First-principles data

With DFT-HSE06, we obtain for HfO2 in the polar orthorhombic Pca2_1 structure with Y replacing 12.5% and Ti replacing 6.25% of the cations, charge-balanced by vacancies on 3.12% of the O sites (stress-free, one quasi-random Hf26Y4Ti2O62 cell, single domain, axis 1 the long one and 3 along the polarization as counted from fluorite) (remark: not checked against measurements; the polar phase is strongly distorted) a piezoelectric constant e33 of -0.58 C/m², a piezoelectric constant e31 of -0.80 C/m², a piezoelectric constant e32 of -0.57 C/m², a piezoelectric constant e15 of -0.01 C/m² and a piezoelectric constant e24 of 0.63 C/m².

With DFT-HSE06, we obtain for wurtzite Al0.75Sc0.25N with 2.08% of the anions replaced by As (stress-free, one quasi-random Al36Sc12N47As cell, single domain) (remark: not checked against measurements) a piezoelectric constant e33 of 2.17 C/m², a piezoelectric constant e31 of -0.66 C/m², a piezoelectric constant e15 of -0.25 C/m² and a piezoelectric constant e31,f of a clamped film of -1.74 C/m².

With r²SCAN+rVV10, we obtain for Mg-Hf co-doped wurtzite Al0.75Sc0.25N with 8.33% Mg and 8.33% Hf on the cation sites (stress-free, one quasi-random Al28Sc12Hf4Mg4N48 cell, single domain) (remark: not checked against measurements) a piezoelectric constant e33 of 2.73 C/m², a piezoelectric constant e31 of -0.76 C/m², a piezoelectric constant e15 of -0.25 C/m² and a piezoelectric constant e31,f of a clamped film of -2.68 C/m².

Calculations on Sr-doped polar orthorhombic HfO2 (Pca2₁) with Sr on 6.25% of cation sites and charge-compensating vacancies on 3.12% of O sites ((001) film at +2% biaxial strain, one quasi-random Hf30Sr2O62 cell, single domain, axis 1 the long one and 3 along the polarization as counted from fluorite) with r²SCAN+rVV10 (remark: not checked against measurements) yield a piezoelectric constant e33 of -1.99 C/m², a piezoelectric constant e31 of -2.71 C/m², a piezoelectric constant e32 of -2.05 C/m², a piezoelectric constant e15 of -0.72 C/m² and a piezoelectric constant e24 of 0.25 C/m².

Calculations on polar orthorhombic (Pca21) Hf0.5Zr0.5O2 with Mg on 6.25% of the cation sites and compensating vacancies on 3.12% of the O sites ((001) film at 0% biaxial strain, one quasi-random Hf15Zr15Mg2O62 cell, single domain, axis 1 the long one and 3 along the polarization as counted from fluorite) with DFT-r2SCAN (remark: not checked against measurements) yield a piezoelectric constant e33 of -0.67 C/m², a piezoelectric constant e31 of -0.88 C/m², a piezoelectric constant e32 of -1.13 C/m², a piezoelectric constant e15 of -0.02 C/m² and a piezoelectric constant e24 of 0.71 C/m².

With DFT-r2SCAN, we obtain for wurtzite ZnO with Na on 4.17% of the cation sites and B on 4.17% of the cation sites (stress-free, one quasi-random Zn44Na2B2O48 cell, single domain) (remark: not checked against measurements) a piezoelectric constant e33 of 1.19 C/m², a piezoelectric constant e31 of -0.58 C/m², a piezoelectric constant e15 of -0.48 C/m² and a piezoelectric constant e31,f of a clamped film of -1.17 C/m².

With DFT-r2SCAN, we obtain for nitrogen-doped polar orthorhombic ZrO2 (space group Pca2_1), N on 6.25% of anion sites, compensating V_O on 3.12% of O sites (stress-free, Zr32O58N4 cell, single domain, axis 1 the long one and 3 along the polarization as counted from fluorite) (remark: not checked against measurements; the polar phase is strongly distorted; a more distorted form of the stress-free polar phase is lower) a piezoelectric constant e33 of -0.26 C/m², a piezoelectric constant e31 of -0.73 C/m², a piezoelectric constant e32 of -0.93 C/m², a piezoelectric constant e15 of 0.05 C/m² and a piezoelectric constant e24 of 1.02 C/m².

With DFT-PBEsol, we obtain for polar orthorhombic (Pca21) ZrO2 with La on 12.5% of the cation sites and compensating vacancies on 3.12% of the O sites ((001) film at +2% biaxial strain, one quasi-random Zr28La4O62 cell, single domain, axis 1 the long one and 3 along the polarization as counted from fluorite) (remark: not checked against measurements; the polar phase is strongly distorted) a piezoelectric constant e33 of -0.68 C/m², a piezoelectric constant e31 of -1.66 C/m², a piezoelectric constant e32 of -1.88 C/m², a piezoelectric constant e15 of -0.04 C/m² and a piezoelectric constant e24 of 0.91 C/m².

Calculations on Cd-substituted wurtzite ZnS (25% cation-site substitution) (stress-free, one quasi-random Zn36Cd12S48 cell, single domain) with DFT-HSE06 (remark: not checked against measurements) yield a piezoelectric constant e33 of 0.23 C/m², a piezoelectric constant e31 of -0.16 C/m², a piezoelectric constant e15 of -0.12 C/m² and a piezoelectric constant e31,f of a clamped film of -0.24 C/m².

Calculations on B-substituted wurtzite Al0.67Sc0.33N (8.33% cation-site substitution) (stress-free, one quasi-random Al28Sc16B4N48 cell, single domain) with DFT-PBEsol (remark: not checked against measurements) yield a piezoelectric constant e33 of 2.34 C/m², a piezoelectric constant e31 of -0.85 C/m², a piezoelectric constant e15 of -0.25 C/m² and a piezoelectric constant e31,f of a clamped film of -2.53 C/m².

With r²SCAN+rVV10, we obtain for Ba-doped polar orthorhombic Hf0.5Zr0.5O2 (Pca2₁) with Ba on 6.25% of cation sites and charge-compensating vacancies on 3.12% of O sites (stress-free, one quasi-random Hf15Zr15Ba2O62 cell, single domain, axis 1 the long one and 3 along the polarization as counted from fluorite) (remark: not checked against measurements) a piezoelectric constant e33 of -1.57 C/m², a piezoelectric constant e31 of -1.54 C/m², a piezoelectric constant e32 of -2.00 C/m², a piezoelectric constant e15 of -0.30 C/m² and a piezoelectric constant e24 of 0.50 C/m².

Calculations on ZrO2 in the polar orthorhombic Pca2_1 structure with Gd replacing 12.5% and Si replacing 6.25% of the cations, charge-balanced by vacancies on 3.12% of the O sites (stress-free, one quasi-random Zr26Gd4Si2O62 cell, single domain, axis 1 the long one and 3 along the polarization as counted from fluorite) with DFT-r2SCAN (remark: not checked against measurements; the polar phase is strongly distorted; functionals disagree widely) yield a piezoelectric constant e33 of -0.84 C/m².